First-principles data

N8 Ta5 Zr3 in Amm2 | MACE-MPA-0 (machine-learned potential) | energy of formation: -1.3 eV/atom
Ag1 Cu1 Ga2 Se1 Te3 in Pc | r²SCAN+SOC (remark: doubtful: it includes the strain energy of another functional's geometry) | energy of formation: -0.3 eV/atom
F2 O3 Sr2 Ti1 in P4/nmm | vdW-DF-C09 (remark: doubtful: it includes the strain energy of another functional's geometry) | energy of formation: -3.8 eV/atom
In1 Mn4 Ni1 Se8 in F4̄3m | r2SCAN (remark: doubtful) | energy of formation: -0.7 eV/atom